Formula, Symmetry, Case, Functional, Remark, Result
AlAs (aluminum arsenide), F-43m, "Al recoil, struck atom coordinated to 4 As, 144 atoms per cell, 0 K, momentum transfer along [1 1 0.17], 28° off the direction to a bonded atom, Al lying 4.0 Å downrange at a lateral offset of 0.5 Å", r²SCAN molecular dynamics, not checked against measurements, stored defect energy after relaxation (17.2 eV PKA) 5.43 eV
cubic Sc2O3, -, "H_i–V_O, charge +1, C1 symmetry, local vibrational mode: the 3rd highest of 3", HSE06 at r²SCAN's lattice, the H fills the vacancy, harmonic frequency 881 cm⁻¹
B3-type ZnO with cation-site occupancies of 16.7% Li and 16.7% Ga, -, "zero external stress, random alloy modelled by one Zn32Li8Ga8O48 SQS", r²SCAN+rVV10, not checked against measurements, lattice parameter a 4.497 angstrom
CoSi2, Fm-3m, "free-standing 1.94 nm diameter [110] nanowire, 89 atoms per repeat, as Co30Si59", RPBE on rescaled r²SCAN geometries, not checked against measurements, "per-atom excess energy E_exc vs. bulk (0 K, extra atoms vs. Co metal) 0.265 eV per atom; excess energy normalised by nominal surface area (T = 0 K, extra atoms referred to cobalt metal) 1.61 J/m2"
TiSi, Pnma, "Pd migration by the vacancy mechanism, on Ti's site, paired with a vacancy of Ti, axes b < c < a, rich limits set by the pure elements or spontaneous vacancies, ignoring other compounds", optB86b-vdW on r²SCAN geometries, the same calculation in r2SCAN missed its lab check; diffusion in real samples may be far faster, activation energy for diffusion including vacancy formation in the titanium-rich limit 6.02 eV; activation energy for diffusion including vacancy formation in the silicon-rich limit 4.47 eV
Ru, P63/mmc, "ordered alloy with V substituting for 1 of 16 Ru atoms, electrically neutral P-6m2 cell of Ru15V, tensile test along [0001], fully relaxed apart from the imposed strain", DFT-r2SCAN, -, length of the most stretched Ru–Ru bond at 0% tensile strain 2.638 angstrom; length of the most stretched Ru–Ru bond at 1% tensile strain 2.654 angstrom; length of the most stretched Ru–Ru bond at 2.5% tensile strain 2.680 angstrom; length of the most stretched Ru–Ru bond at 5% tensile strain 2.723 angstrom; length of the most stretched Ru–Ru bond at 7.5% tensile strain 2.770 angstrom; length of the most stretched Ru–Ru bond at 8.8% tensile strain 2.796 angstrom
amorphous Ga-Zn oxide (Ga:Zn = 1:5), -, "O atom (of a hydroxyl; neighbours Zn at 1.92 Å (which has 4 O), Zn at 2.08 Å (5 O), Zn at 2.09 Å (4 O); H at 1.003 Å; 1.0 Å from the defect) at interstitial H (charge +1; as a hydroxyl; nearest metals Zn at 2.5 Å, Zn at 2.6 Å, Zn at 2.6 Å, Zn at 2.7 Å and Zn at 2.7 Å), 1 eV broadening, energy scale calibrated to ZnO's measured peak", r²SCAN with half a core hole, such values missed their lab check; a learned potential made the glass; includes a lasting rearrangement of the glass, O K-edge absorption onset at a cross section of 0.25 Mb 533.35 eV; O K-edge XAS centroid (528–548 eV) 540.51 eV; O K-edge XANES peak energy (peak 1 of 3) 535.6 eV; O K-edge photoabsorption peak location (no. 2 of 3) 540.4 eV; energy of the 3rd of 3 peaks in the O K-edge XAS spectrum 545.5 eV
non-crystalline In-Zn oxide of metal composition In:Zn = 5:1, -, "O atom (neighbours In at 2.11 Å (which has 5 O), In at 2.12 Å (6 O), In at 2.13 Å (4 O); 2.41 Å from the defect) at an O vacancy (charge +2; the missing O was bonded to 4 In; nearest metals In at 2.4 Å, In at 2.4 Å, In at 2.6 Å, In at 2.7 Å and In at 3.6 Å), 1 eV smearing, energy calibration from the experimental ZnO peak position", r²SCAN with a full core hole, not checked against measurements; a learned potential made the glass, "σ_peak (O K-edge absorption, 1st of 4 peaks) 0.83 Mb; maximum cross-section σ_max of O K-edge absorption peak 2 of 4 0.77 Mb; O K-edge XANES peak cross-section (peak 3 of 4) 0.45 Mb; σ_abs at the 4th of 4 O K-edge maxima 0.42 Mb"
gas-phase ligand exchange between WH2F4 and AlH3 to form WH3F3 and AlH2F, -, -, r²SCAN-D4//ωB97X-D3(BJ), not checked against measurements, heat of reaction ΔH at 298 K -84.5 kJ/mol
one additional N atom incorporated in an amorphous Ta4N matrix, -, "single cell, most stable site, Ta neighbors at 2.14, 2.15, 2.18, 2.20, 2.27, 2.30 Å", DFT-r2SCAN, a learned potential made the glass, Bader charge on N -1.74 e; N partial volume (approx.) 2.6 Å^3; largest shift in a host atom's position (one tantalum atom) 0.13 angstrom
wurtzite Al0.67Sc0.33N(0001) capacitor with short-circuited Mo(110) electrodes, -, "8 cation planes thick, ordered alloy with zigzag chains of the rarer cation, bcc Mo strained to fit the film, abrupt single-domain model, with 1 N removed and 1 O added for each outermost cation at its top interface, polarized away from the top interface, at the interface that the polarization points away from", r²SCAN+rVV10, not checked against measurements, areal density of O(film)–Mo(electrode) contacts 4.8 per nm²; minimum distance between O in the film and Mo in the electrode 2.35 angstrom; mean separation of film O and electrode Mo atoms in contact across the interface 2.50 angstrom; areal density of Sc(film)–Mo(electrode) contacts 18.1 per nm²; minimum distance between Sc in the film and Mo in the electrode 2.69 angstrom; mean separation of film Sc and electrode Mo atoms in contact across the interface 3.43 angstrom
A-type La2O3, -, "Mn_La, charge -1, spin 5/2, about C3v symmetry, nucleus: O with 5 La at 2.43 to 2.81 Å, 3.4 Å from the atom with the most spin, mean of 3 alike", r²SCAN on HSE06 geometries, -, eQV_zz/h at the ¹⁷O nucleus 1.02 MHz; atomic spin population (Voronoi partitioning) 0.012 electrons
low-density amorphous InGaZnO4 (4.75 g/cm³) containing one interstitial O2 molecule, -, "adjacent to a void, where the 0 charge state is a spin-triplet O2 molecule with one O coordinated to Zn at 2.42 Å and the other to no cation", DFT-HSE06, "a learned potential made the glass; not checked against measurements, and a related check on crystals missed; one site in one model", correlation energy U including structural relaxation 0.16 eV
cubic In2O3, -, "Be_In, charge 0, spin 1/2, on the In site with 6 O at a mean 2.19 Å, about C1 symmetry, nucleus: In with 6 O at 2.18 to 2.20 Å, 3.7 Å from the atom with the most spin", DD-PBE0 on HSE06 geometries, "a lower, rearranged state exists; the isotropic part lacks core polarization", A_iso(¹¹⁵In) -13.4 MHz; anisotropic ¹¹⁵In hyperfine interaction constant b (A∥ = a + 2b) -0.40 MHz
"near-interfacial V_O in an amorphous Al2O3/SiO2 bilayer, both layers amorphous", -, "a-SiO2 side of interface 1, d = 1.7 Å", DFT-HSE06, one site in one model; this method missed its lab check, "ε(+2/0) − E_VBM, a-Al2O3 2.71 eV"
SiH2I2* on N(CH3)2-precovered Si-terminated t-MoSi2(112) (4.0 N(CH3)2 per nm²), -, supercell area of 1.24 nm², optB88-vdW//rev-vdW-DF2, the same calculation in rev-vdW-DF2 missed its lab check on clean surfaces, ΔE_ads (negative for stable adsorption) -0.57 eV; change in adsorption energy relative to the clean surface (positive = weaker binding) 0.14 eV
rutile GeO2, P42/mnm, "F on O's site next to a vacancy of O, charge 0, spin 1/2, about C2v symmetry", PBEsol on HSE06 geometries, -, total spin-up minus spin-down population of the F atoms 0.04 electrons; total spin-up minus spin-down population of the Ge atoms 0.54 electrons; total spin-up minus spin-down population of the O atoms 0.43 electrons
"MgZnO2 (Pmc2₁) with 3.12% Si on the Zn site, 6.6×10²⁰ Si atoms/cm³", -, "ordered alloy phase, periodic dopants in the neutral charge state, undoped r2SCAN lattice vectors, spin-orbit effects omitted", LAK on r²SCAN geometries, not checked against measurements, height of the Fermi level above the conduction band bottom for rigid-band doping of the pure crystal to the same free-electron density 1.084 eV; Fermi-level DOS of the undoped crystal in the rigid-band approximation (RBA) at the same electron density n 2.3e+21 per eV per cm³
4H-SiC, -, "Be_Si, 4H polytype, charge -1, spin 1/2, on the hexagonal site of Si, about Cs symmetry, nucleus: C with 1 Be at 1.83 Å and 3 Si at 1.84 to 1.85 Å, 3.23 Å from the atom with the most spin", r²SCAN on HSE06 geometries, in a test radical the isotropic part was over 25% off the all-electron value, carbon-13 contact hyperfine coupling 9.95 MHz; ¹³C anisotropic hyperfine parameter b (A∥ = a + 2b) 3.68 MHz
SnF4(001), -, "ligand transfer F* + BCl3 → Cl* + BFCl2, which hands Cl to a top Sn atom (originally bonded to 6 F; already with 2 Cl in place of as many F), 1.65 nm² cell", transition-state theory on ωB97M-V//r²SCAN+rVV10, r2SCAN+rVV10 missed its lab check on barriers, "log10 of the pseudo-first-order rate constant in s⁻¹ per free site, from the gas at 1 Torr and 150 °C -3.7; log10 of the pseudo-first-order rate constant in s⁻¹ per free site, from the gas at 1 Torr and 250 °C -2.9; log10 of the pseudo-first-order rate constant in s⁻¹ per free site, from the gas at 1 Torr and 350 °C -2.3; log10 of the rate constant (s⁻¹) from the adsorbed state at 150 °C 3.9; log10 of the rate constant (s⁻¹) from the adsorbed state at 250 °C 5.2; log10 of the rate constant (s⁻¹) from the adsorbed state at 350 °C 6.1"
the reaction SiH3Cl* → SiH2Cl* + H* on Si-terminated tetragonal WSi2(112) precovered with 18.5 W per nm², -, 1.24 nm² cell, RPBE//rev-vdW-DF2, "the surface itself rearranges; the layer rearranges into a higher form than its reference, and a lower one may exist; the layer is metastable; only an estimate, as no saddle converged; a reactant or product has no intact minimum; the clean surface's value is doubtful; it binds differently on the clean surface", "transition-state energy relative to that on the clean surface, both referenced to the gas phase -2.42 eV"
In on Hf's site near the interface of amorphous HfO2 on amorphous InGa3Zn2O8, -, "1.5 Å into the amorphous HfO2 from interface 1, at a site bonded to 5 O", DFT-r2SCAN, one site in one model; shallow levels aren't counted, stable charge q between the valence and conduction band edges of a-InGa3Zn2O8 -1 e
GaAlSb2 (gallium aluminum antimonide), P-4m2, "C_Sb, ordered phase of the alloy", DFT-HSE06, not checked against measurements, q_max (stable charge states) 0.00 e; lowest stable net charge -1 e
COOH_ads → CO2_ads + H_ads on aluminum-terminated Ni2Al3(10-11), -, -, optB88-vdW//rev-vdW-DF2, the same calculation in rev-vdW-DF2 missed its lab check, energy barrier for the surface reaction from the adsorbed initial state 0.96 eV